First-principles data

## dissociation of adsorbed CH₂CHC into adsorbed CHCHC and H on Ir(211)
harmonic transition-state theory on optB88-vdW//rev-vdW-DF2 results
remark: the same calculation in rev-vdW-DF2 missed its lab check on barriers
base-10 logarithm of the forward reaction rate constant in s⁻¹ at 200 °C: 11.2
base-10 logarithm of the forward reaction rate constant in s⁻¹ at 300 °C: 11.6
base-10 logarithm of the forward reaction rate constant in s⁻¹ at 400 °C: 11.8
300 °C reverse rate constant per site at unit coverages, log10(k/s⁻¹): 5.7

## gaseous IrHF2, name: difluorohydridoiridium
binary-encounter-Bethe (BEB) theory on Hartree-Fock orbitals with an ωB97M-V threshold results
remark: not checked against measurements; Hartree-Fock's electronic state may differ from DFT's
total ionization cross section at an incident electron energy of 12 eV: 0.0683 Å²
total ionization cross section at an incident electron energy of 15 eV: 0.403 Å²
total ionization cross section at an incident electron energy of 20 eV: 1.49 Å²
total ionization cross section at an incident electron energy of 30 eV: 3.74 Å²
total ionization cross section at an incident electron energy of 50 eV: 5.90 Å²
total ionization cross section at an incident electron energy of 70 eV: 6.68 Å²

## amorphous InGaZnO₄, O atom (bonded to 1 In, 1 Ga and 1 Zn; 3.26 Å from the defect) at interstitial H (charge +1; as a hydroxyl; nearest metals Zn at 2.3 Å, Zn at 2.5 Å, In at 2.5 Å, In at 2.6 Å and In at 2.8 Å)
DFT (r2SCAN) results
remark: such values missed their lab check; a learned potential made the glass
¹⁷O C_Q: 4.81 MHz
quadrupole asymmetry parameter η: 0.79

## the reaction MoCl3* → MoCl2* + Cl* on Mo/Si-terminated tetragonal MoSi2(110)
harmonic transition-state theory on optB88-vdW//rev-vdW-DF2 results
remark: the same calculation in rev-vdW-DF2 missed its lab check on barriers; no saddle, and the path may rise further
base-10 logarithm of the forward reaction rate constant in s⁻¹ at 200 °C: 11.8
base-10 logarithm of the forward reaction rate constant in s⁻¹ at 300 °C: 11.9
base-10 logarithm of the forward reaction rate constant in s⁻¹ at 400 °C: 11.9
300 °C reverse rate constant per site at unit coverages, log10(k/s⁻¹): 11.4

## quartz (silica) [P3₂21, no. 154], vacancy–P defect pair (Vac(O)–P(Si)), lowest-energy structure taken separately for each charge
DD-r2SCAN results
remark: not checked against measurements
Ω_rel at q = 0: -8.1 Å³

## amorphous-phase Al₂O₃, θ(F) = 7.2 nm⁻², reaction Al* + 3 F* + 2 SiBr4(g) → Al vacancy + AlFBr2(g) + 2 SiFBr3(g) at a top Al atom (originally bonded to 2 O and 2 F), surface area of 1.11 nm² per cell
HSE06-D3(BJ)//r2SCAN+rVV10 results
remark: r2SCAN+rVV10 missed its lab check on which materials etch; one patch of a glass that a learned potential made; the surface is metastable, as it has a lower form
overall ΔE per removed atom: 2.67 eV

## Si(111) with one H on each top Si atom, etch step (*Si)Ge(OH)3 + HF(g) + H2O(g) → *SiH + GeF(OH)3(g) + H2O(g) (HF breaking the last Ge-Si back bond, with H2O as the proton's relay), surface area of 1.15 nm² per cell
transition-state theory on ωB97M-V//r2SCAN+rVV10 with a CCSD(T) cluster correction results
remark: r2SCAN+rVV10 missed its lab check on barriers
log10 of the rate constant (s⁻¹) from the adsorbed state at 25 °C: -32.3
log10 of the rate constant (s⁻¹) from the adsorbed state at 250 °C: -13.5
log10 of the rate constant (s⁻¹) from the adsorbed state at 600 °C: -3.4

## near-interface oxygen vacancy in a-Al₂O₃/a-In₃GaZn₂O₈, distance to interface 1 = 0.4 Å, in a-Al₂O₃, Al coordination number 3
TASK results
remark: one site in one model; one charge is only metastable; not converged with the cell's size; a lower structure may be missing; the same calculation in HSE06 missed its lab check
(+2/+1) charge transition level above the VBM of amorphous In₃GaZn₂O₈: 4.54 eV
(+2/0) charge transition level above the VBM of amorphous In₃GaZn₂O₈: 3.31 eV

## dissociative attachment of a free electron to ClNO (gas phase, products NO⁻ and Cl)
CCSD(T)//ωB97X-D3(BJ) results
remark: not checked against measurements
0 K thermochemical limit for the reaction: 1.52 eV

## gaseous OtBu, name: tert-butoxyl radical
ωB97M-V//ωB97X-D3(BJ) results
adiabatic electron affinity (EA_a): 1.78 eV

## Cu [Fm-3m], B trapped at a vacancy
PBEsol on rescaled r2SCAN geometries results
remark: not checked against measurements
log₁₀ c_v for 50% B trapping at 100 °C (c_v in vacancies per host atom): -18.7
log₁₀ c_v for 50% B trapping at 400 °C (c_v in vacancies per host atom): -11.3
log₁₀ c_v for 50% B trapping at 800 °C (c_v in vacancies per host atom): -7.9

## amorphous phase of In-Ga-Zn-O with 2:2:1 cation stoichiometry, In atom (bonded to 5 O at 2.12 to 2.26 Å), defect-free quenched configuration #2
LAK on r2SCAN geometries results
remark: such values missed their lab check, which had only other elements; a learned potential made the glass
nuclear quadrupole interaction constant C_Q(¹¹⁵In): 229 MHz

## dissociation of adsorbed CH₃CNHCH into adsorbed CH₃CNHC and H on Ru(10-15)
harmonic transition-state theory on rev-vdW-DF2 results
remark: this method missed its lab check on barriers
base-10 logarithm of the forward reaction rate constant in s⁻¹ at 200 °C: 10.0
base-10 logarithm of the forward reaction rate constant in s⁻¹ at 300 °C: 10.6
base-10 logarithm of the forward reaction rate constant in s⁻¹ at 400 °C: 11.0
300 °C reverse rate constant per site at unit coverages, log10(k/s⁻¹): 2.9

## H₂S on the bare tantalum (110) surface, coverage 0.81 per nm², reacted: split into S (on Ta) and 2 × H (on Ta), 2 S-H bonds opened
RPBE results
remark: the same calculation in r2SCAN+rVV10 missed its lab check; other products may be lower
E_ads for reactive adsorption from the gas phase (negative if exothermic): -4.91 eV

## tungsten trioxide [P2₁/c, no. 14], Gd-for-W substitution (Gd(W))
hybrid DFT (HSE06) results
remark: the host's gap is unsure; 4f levels left out
(-1/-3) charge transition level above the VBM: 1.63 eV
(-1/-3) charge transition level below the CBM: 1.48 eV

## wurtzite gallium nitride [P6₃mc, no. 186], Mn-for-Ga substitution (Mn(Ga)), M_tot = 4 μ_B at q = 0, M_tot = 5 μ_B at q = -1
DD-r2SCAN results
remark: such values missed their lab check
ΔE_rel at q = 0, initial geometry q = -1: 0.64 eV
Huang-Rhys parameter for charge state 0, from the relaxed geometry of charge state -1: 10
accepting-mode phonon energy ħΩ for charge state 0, along the 0/-1 configuration coordinate: 57 meV
ΔE_rel at q = -1, initial geometry q = 0: 0.72 eV
Huang-Rhys parameter for charge state -1, from the relaxed geometry of charge state 0: 12
accepting-mode phonon energy ħΩ for charge state -1, along the 0/-1 configuration coordinate: 55 meV

## β-Si3N4 [P63/m], B on Si's site next to interstitial H, charge -1, spin 1/2, about C1 symmetry
r2SCAN on HSE06 geometries results
remark: this charge is never the stable one
total spin population on the B atoms: 0.00 electrons
total spin population on the H atoms: 0.78 electrons
total spin population on the N atoms: 0.22 electrons
total spin population on the Si atoms: 0.00 electrons

## monoclinic hafnium oxide, S-for-O substitution (S(O)), O site with CN = 3, charge 0, relaxed off-site S, defect conc. 1E20/cm³
HSE06 (partly with r2SCAN force constants) + T-matrix and Boltzmann transport results
remark: the same calculation in r2SCAN missed its lab check; the host's anharmonic force constants fit less well than usual
average inverse relaxation time for phonon-defect scattering at 1.5 THz: 2.2 ns⁻¹
average inverse relaxation time for phonon-defect scattering at 2 THz: 9.7 ns⁻¹
average inverse relaxation time for phonon-defect scattering at 3 THz: 57 ns⁻¹
average inverse relaxation time for phonon-defect scattering at 4 THz: 67 ns⁻¹
average inverse relaxation time for phonon-defect scattering at 6 THz: 100 ns⁻¹
average inverse relaxation time for phonon-defect scattering at 8 THz: 120 ns⁻¹

## an N vacancy near the interface of SiO2 on the polar faces of GaN, 5.9 Å into the GaN from interface 2, the N face, (000-1), of GaN against SiO2, at a site bonded to 4 Ga
hybrid DFT (HSE06) results
remark: one site in one model; this method missed its lab check
vertical transition level relative to the valence band maximum of GaN, q = +1 → 0: 3.65 eV
E(q = 0, geometry of q = +1) − E(q = 0, relaxed geometry): 0.62 eV
vertical transition level relative to the valence band maximum of GaN, q = 0 → +1: 2.20 eV
E(q = +1, geometry of q = 0) − E(q = +1, relaxed geometry): 0.83 eV
ΔQ (+1/0): 3.5 amu^½ Å

## reaction RhCl(CO)2(g) + 4/3 Al(CH3)3(g) → RhAl(s) + 1/3 AlCl3(g) + 2 CO(g) + 4 CH3(g)
ωB97M(2) with measured sublimation enthalpies and rev-vdW-DF2's formation energy of the solid results
remark: the same calculation in ωB97M-V missed its lab check
ΔH_r at 298 K: 3.60 eV

## amorphous In-Ga-Zn oxide (In:Ga:Zn = 4:2:3), In atom (neighbours O at 2.01, 2.08 and 2.08 Å; H at 1.83 Å; nearest metal Ga at 3.17 Å; 1.83 Å from the defect) at an O vacancy holding one H (charge -1; as H on metal; the missing O was bonded to 2 In and 2 Zn; nearest metals In at 2.1 Å, Zn at 2.2 Å, Zn at 2.3 Å, In at 2.4 Å and In at 2.8 Å)
DFT (r2SCAN) results
remark: not checked against measurements; a learned potential made the glass; it may ionize in a larger cell; metals trap two of the electrons, and in HSE06 such forms are almost never as stable as charge +1; without the cell's charged background, about 0.2 eV higher per unit of positive charge; with the core hole its sign may differ
initial-state contribution to the In 1s binding energy shift from the average over In atoms in the defect-free film: 0.74 eV
initial-state ΔBE(In 1s) vs. the same atom without the defect: 0.43 eV

## gaseous RhCp(N2), name: (cyclopentadienyl)(dinitrogen)rhodium
binary-encounter-Bethe (BEB) theory on Hartree-Fock orbitals with an ωB97M-V threshold results
remark: not checked against measurements; Hartree-Fock's electronic state may differ from DFT's; a ground state's spin is unsure
rate coefficient for ionization by electron impact (Maxwell–Boltzmann distribution, k_BT_e = 2 eV): 1.3e-15 m³/s
rate coefficient for ionization by electron impact (Maxwell–Boltzmann distribution, k_BT_e = 3 eV): 6.7e-15 m³/s
rate coefficient for ionization by electron impact (Maxwell–Boltzmann distribution, k_BT_e = 5 eV): 3.2e-14 m³/s
rate coefficient for ionization by electron impact (Maxwell–Boltzmann distribution, k_BT_e = 10 eV): 1.4e-13 m³/s

## substitutional Ti on Cu sites at the θ-CuAl₂ (101)[010] symmetric tilt boundary, segregant areal density 1.08 nm^-2
LAK + Landauer transport results
remark: the same calculation in r2SCAN missed its lab check on pure metals' clean boundaries; a lower structure of the clean boundary exists; may not be converged
added area-specific resistance vs. the undoped boundary: 0.202 fΩ m²
specific resistance: 0.879 fΩ m²
electron reflection coefficient R (mean): 45.7 %
ballistic Landauer conductance per unit area: 0.5200 ×10¹⁵ S/m²

## gaseous Ru(NH2)2⁺, doublet, cation of: diamidoruthenium
B2GP-PLYP-D3(BJ)//ωB97X-D3(BJ) results
ΔE_elec (quartet − doublet): 0.25 eV

## amorphous In-Zn mixed oxide with a molar In-to-Zn ratio of 1:2, Zn atom (bonded to 4 O at 1.95 to 2.03 Å), defect-free quenched configuration #2
DFT (r2SCAN) results
remark: such values missed their lab check; a learned potential made the glass
zinc-67 quadrupolar coupling C_Q: 17.9 MHz
quadrupole asymmetry parameter η: 0.83

## the aqueous cleavage of the Si-Ge bond of SiH(GeH3)(SiH3)-GeH3 (a cluster model of SiGe) by water, 3 further explicit waters, in pure water, associative path
PBE0-D3(BJ)/SMD//B3LYP-D4 results
remark: this method missed its lab check; rough, as its top isn't a saddle; ωB97M-V's barriers for Ge and SiGe are far above those from measured etch rates
ΔG‡(25 °C, largest rise from reactants or any earlier minimum): 124.1 kJ/mol
per-bond log10 TST rate (rate in s⁻¹) in water alone at T = 25 °C: -9.0

## amorphous In-Zn mixed oxide with a molar In-to-Zn ratio of 1:5, O atom (bonded to 4 Zn at 1.92 to 2.03 Å), defect-free quenched configuration #2
DFT (r2SCAN) results
remark: such values missed their lab check; a learned potential made the glass
¹⁷O C_Q: -2.27 MHz
quadrupole asymmetry parameter η: 0.57

## Al(C2H5)2F adsorbed on Al-terminated Al3Ta(110)
rev-vdW-DF2 results
remark: this method missed its lab check on binding energies
harmonic free energy of adsorption at 10 Pa and 200 °C: -0.30 eV
harmonic free energy of adsorption at 10 Pa and 300 °C: 0.00 eV
harmonic free energy of adsorption at 10 Pa and 400 °C: 0.29 eV

## gas-phase reaction Si(NEtMe)(OMe)3 → Si(NHMe)(OMe)3 + C2H4
transition-state theory on r2SCAN-D4//PBE0-D3(BJ) results
remark: not checked against measurements
log10 k_uni (s⁻¹) in the high-pressure limit at 200 °C: -17.9
log10 k_uni (s⁻¹) in the high-pressure limit at 300 °C: -12.5
log10 k_uni (s⁻¹) in the high-pressure limit at 400 °C: -8.6

## amorphous phase of In-Ga-Zn-O with 2:1:1 cation stoichiometry, Ga atom (bonded to 5 O; 2.94 Å from the defect) at interstitial H (charge -1; as a hydroxyl; nearest metals In at 2.7 Å, In at 2.8 Å, In at 2.9 Å, Ga at 2.9 Å and Ga at 2.9 Å)
LAK on r2SCAN geometries results
remark: such values missed their lab check; a learned potential made the glass; metals trap two of the electrons, and in HSE06 such forms are almost never as stable as charge +1; includes a lasting rearrangement of the glass
nuclear quadrupole coupling constant C_Q of ⁷¹Ga: 11.8 MHz

## gaseous ZnCp2
PBE0-D3(BJ) results
permanent electric dipole moment: 1.67 D
E_HOMO: -5.94 eV
calculated ΔE_HOMO-LUMO: 5.37 eV
zero-point vibrational energy (ZPVE): 435.8 kJ/mol
molar entropy under standard conditions of pressure, 298 K: 433 J/(mol K)
harmonic wavenumber of the strongest infrared band: 810 cm^-1

## lone In atom on a free-standing graphene membrane with a divacancy, 4 of its perimeter carbon atoms being replaced by O
r2SCAN+rVV10 results
remark: not checked against measurements
barrier to cross the sheet from its landing position: 2.83 eV